According to r²SCAN+U, CrP2O7 [P21, no. 4] has a maximum longitudinal piezoelectric coefficient d33 of 3.2 pC/N, a highest longitudinal piezoelectric stress constant of 0.38 C m⁻², a largest transverse piezoelectric stress coefficient e31,f of a film clamped in plane of 0.42 C m⁻², a hydrostatic charge constant (dh) of 2.4 pC/N, a lowest eigenvalue of the piezoelectric strain tensor d_3jk (field along polar axis 3) of -3.0 pC/N and a largest shear piezoelectric strain constant of 7.6 pC/N.
At the r²SCAN+U level, MgFe3Cr8O16 [P-4m2, no. 115] shows a maximum longitudinal piezoelectric coefficient d33 of 0.5 pC/N, a highest longitudinal piezoelectric stress constant of 0.09 C m⁻², a largest transverse piezoelectric stress coefficient e31,f of a film clamped in plane of 0.14 C m⁻², a hydrostatic charge constant (dh) of 0.0 pC/N and a largest shear piezoelectric strain constant of 1.4 pC/N.
At the r²SCAN+U level, Ba2AlV2F11 [P32, no. 145] shows a maximum longitudinal piezoelectric coefficient d33 of 20.5 pC/N, a highest longitudinal piezoelectric stress constant of 0.64 C m⁻², a largest transverse piezoelectric stress coefficient e31,f of a film clamped in plane of 0.56 C m⁻², a hydrostatic charge constant (dh) of 9.1 pC/N, a lowest eigenvalue of the piezoelectric strain tensor d_3jk (field along polar axis 3) of -5.7 pC/N and a largest shear piezoelectric strain constant of 22.8 pC/N.
According to r²SCAN+U, Na2CoGeO4 [Pmn21, no. 31] has a maximum longitudinal piezoelectric coefficient d33 of 16.26 pC/N, a highest longitudinal piezoelectric stress constant of 0.90 C m⁻², a largest transverse piezoelectric stress coefficient e31,f of a film clamped in plane of 1.06 C m⁻², a hydrostatic charge constant (dh) of 2.7 pC/N, a lowest eigenvalue of the piezoelectric strain tensor d_3jk (field along polar axis 3) of -10.6 pC/N and a largest shear piezoelectric strain constant of 22.1 pC/N.
According to r²SCAN+U+rVV10, alpha-BiFeO3 has a maximum longitudinal piezoelectric coefficient d33 of 65.07 pC/N, a highest longitudinal piezoelectric stress constant of 4.77 C m⁻², a largest transverse piezoelectric stress coefficient e31,f of a film clamped in plane of 5.12 C m⁻², a hydrostatic charge constant (dh) of 23.5 pC/N, a lowest eigenvalue of the piezoelectric strain tensor d_3jk (field along polar axis 3) of 4.3 pC/N and a largest shear piezoelectric strain constant of 124.4 pC/N.
According to r²SCAN+U, MgCrP2O7 [C2, no. 5] has a maximum longitudinal piezoelectric coefficient d33 of 6.9 pC/N, a highest longitudinal piezoelectric stress constant of 0.82 C m⁻², a largest transverse piezoelectric stress coefficient e31,f of a film clamped in plane of 1.52 C m⁻², a hydrostatic charge constant (dh) of 0.6 pC/N, a lowest eigenvalue of the piezoelectric strain tensor d_3jk (field along polar axis 3) of -0.2 pC/N and a largest shear piezoelectric strain constant of 18.7 pC/N.
At the DFT-r2SCAN level, Na2MnGeO4 [Pc, no. 7] shows a maximum longitudinal piezoelectric coefficient d33 of 18.0 pC/N, a highest longitudinal piezoelectric stress constant of 0.90 C m⁻², a largest transverse piezoelectric stress coefficient e31,f of a film clamped in plane of 1.00 C m⁻², a hydrostatic charge constant (dh) of 2.7 pC/N and a largest shear piezoelectric strain constant of 25.1 pC/N.
At the r²SCAN+U level, NaO3 [Imm2, no. 44] shows a maximum longitudinal piezoelectric coefficient d33 of 20.5 pC/N, a highest longitudinal piezoelectric stress constant of 0.45 C m⁻², a largest transverse piezoelectric stress coefficient e31,f of a film clamped in plane of 0.50 C m⁻², a hydrostatic charge constant (dh) of 4.2 pC/N, a lowest eigenvalue of the piezoelectric strain tensor d_3jk (field along polar axis 3) of -12.5 pC/N and a largest shear piezoelectric strain constant of 30.4 pC/N.
At the r²SCAN+U level, MgFeVMo3O14 [P21, no. 4] shows a maximum longitudinal piezoelectric coefficient d33 of 2.8 pC/N, a highest longitudinal piezoelectric stress constant of 0.27 C m⁻², a largest transverse piezoelectric stress coefficient e31,f of a film clamped in plane of 0.19 C m⁻², a hydrostatic charge constant (dh) of 0.3 pC/N, a lowest eigenvalue of the piezoelectric strain tensor d_3jk (field along polar axis 3) of -2.0 pC/N and a largest shear piezoelectric strain constant of 3.9 pC/N.
At the DFT-r2SCAN level, Y3CoO6 [Cmc21, no. 36] shows a maximum longitudinal piezoelectric coefficient d33 of 2.8 pC/N, a highest longitudinal piezoelectric stress constant of 0.27 C m⁻², a largest transverse piezoelectric stress coefficient e31,f of a film clamped in plane of 0.46 C m⁻², a hydrostatic charge constant (dh) of 1.88 pC/N, a lowest eigenvalue of the piezoelectric strain tensor d_3jk (field along polar axis 3) of -0.6 pC/N and a largest shear piezoelectric strain constant of 7.5 pC/N.
At the r²SCAN+U level, Ca2CoSi2O7 [P-421m] shows a maximum longitudinal piezoelectric coefficient d33 of 2.3 pC/N, a highest longitudinal piezoelectric stress constant of 0.09 C m⁻², a largest transverse piezoelectric stress coefficient e31,f of a film clamped in plane of 0.23 C m⁻², a hydrostatic charge constant (dh) of 0.0 pC/N and a largest shear piezoelectric strain constant of 7.0 pC/N.
At the r²SCAN+rVV10 level, MnGa2Se4 [I-4, no. 82] shows a maximum longitudinal piezoelectric coefficient d33 of 1.7 pC/N, a highest longitudinal piezoelectric stress constant of 0.10 C m⁻², a largest transverse piezoelectric stress coefficient e31,f of a film clamped in plane of 0.13 C m⁻², a hydrostatic charge constant (dh) of 0.0 pC/N and a largest shear piezoelectric strain constant of 5.0 pC/N.
At the r²SCAN+U level, Ni2FeSbO6 [R3, no. 146] shows a maximum longitudinal piezoelectric coefficient d33 of 3.1 pC/N, a highest longitudinal piezoelectric stress constant of 0.63 C m⁻², a largest transverse piezoelectric stress coefficient e31,f of a film clamped in plane of 0.55 C m⁻², a hydrostatic charge constant (dh) of 0.8 pC/N, a lowest eigenvalue of the piezoelectric strain tensor d_3jk (field along polar axis 3) of 0.2 pC/N and a largest shear piezoelectric strain constant of 6.2 pC/N.
At the DFT-r2SCAN level, Gd3AlO6 [Cmc21, no. 36] shows a maximum longitudinal piezoelectric coefficient d33 of 2.3 pC/N, a highest longitudinal piezoelectric stress constant of 0.22 C m⁻², a largest transverse piezoelectric stress coefficient e31,f of a film clamped in plane of 0.43 C m⁻², a hydrostatic charge constant (dh) of 1.1 pC/N, a lowest eigenvalue of the piezoelectric strain tensor d_3jk (field along polar axis 3) of -1.32 pC/N and a largest shear piezoelectric strain constant of 5.7 pC/N.
According to r²SCAN+U, MoO(PO4) [Cc, no. 9] has a maximum longitudinal piezoelectric coefficient d33 of 19.9 pC/N, a highest longitudinal piezoelectric stress constant of 1.92 C m⁻², a largest transverse piezoelectric stress coefficient e31,f of a film clamped in plane of 1.40 C m⁻², a hydrostatic charge constant (dh) of 10.4 pC/N and a largest shear piezoelectric strain constant of 19.6 pC/N.
At the r²SCAN+U level, V3MoO6 [R3, no. 146] shows a maximum longitudinal piezoelectric coefficient d33 of 1.6 pC/N, a highest longitudinal piezoelectric stress constant of 0.52 C m⁻², a largest transverse piezoelectric stress coefficient e31,f of a film clamped in plane of 0.12 C m⁻², a hydrostatic charge constant (dh) of 1.9 pC/N, a lowest eigenvalue of the piezoelectric strain tensor d_3jk (field along polar axis 3) of -1.2 pC/N and a largest shear piezoelectric strain constant of 2.6 pC/N.
At the r²SCAN+rVV10 level, Zn3MnS4 [I-42m, no. 121] shows a maximum longitudinal piezoelectric coefficient d33 of 2.5 pC/N, a highest longitudinal piezoelectric stress constant of 0.20 C m⁻², a largest transverse piezoelectric stress coefficient e31,f of a film clamped in plane of 0.18 C m⁻², a hydrostatic charge constant (dh) of 0.0 pC/N and a largest shear piezoelectric strain constant of 4.4 pC/N.
According to r²SCAN+U, ZrV2O6 [Cm] has a maximum longitudinal piezoelectric coefficient d33 of 12.0 pC/N, a highest longitudinal piezoelectric stress constant of 1.87 C m⁻², a largest transverse piezoelectric stress coefficient e31,f of a film clamped in plane of 1.80 C m⁻², a hydrostatic charge constant (dh) of 4.8 pC/N and a largest shear piezoelectric strain constant of 20.2 pC/N.
At the r²SCAN+U level, La3SmCr4O12 [Pm, no. 6] shows a maximum longitudinal piezoelectric coefficient d33 of 1.0 pC/N, a highest longitudinal piezoelectric stress constant of 0.20 C m⁻², a largest transverse piezoelectric stress coefficient e31,f of a film clamped in plane of 0.16 C m⁻², a hydrostatic charge constant (dh) of 0.1 pC/N and a largest shear piezoelectric strain constant of 1.2 pC/N.
At the r²SCAN+U level, Li2FeScSi4O12 [C2] shows a maximum longitudinal piezoelectric coefficient d33 of 1.1 pC/N, a highest longitudinal piezoelectric stress constant of 0.17 C m⁻², a largest transverse piezoelectric stress coefficient e31,f of a film clamped in plane of 0.13 C m⁻², a hydrostatic charge constant (dh) of 1.1 pC/N, a lowest eigenvalue of the piezoelectric strain tensor d_3jk (field along polar axis 3) of -0.1 pC/N and a largest shear piezoelectric strain constant of 1.67 pC/N.
According to r²SCAN+U, Ca2FeAlO5 [Ima2, no. 46] has a maximum longitudinal piezoelectric coefficient d33 of 3.9 pC/N, a highest longitudinal piezoelectric stress constant of 0.53 C m⁻², a largest transverse piezoelectric stress coefficient e31,f of a film clamped in plane of 0.98 C m⁻², a hydrostatic charge constant (dh) of 1.9 pC/N, a lowest eigenvalue of the piezoelectric strain tensor d_3jk (field along polar axis 3) of -3.9 pC/N and a largest shear piezoelectric strain constant of 7.6 pC/N.
At the r²SCAN+rVV10 level, BaFeF4 [Cmc21, no. 36] shows a maximum longitudinal piezoelectric coefficient d33 of 3.05 pC/N, a highest longitudinal piezoelectric stress constant of 0.19 C m⁻², a largest transverse piezoelectric stress coefficient e31,f of a film clamped in plane of 0.41 C m⁻², a hydrostatic charge constant (dh) of 4.3 pC/N, a lowest eigenvalue of the piezoelectric strain tensor d_3jk (field along polar axis 3) of -2.5 pC/N and a largest shear piezoelectric strain constant of 14.1 pC/N.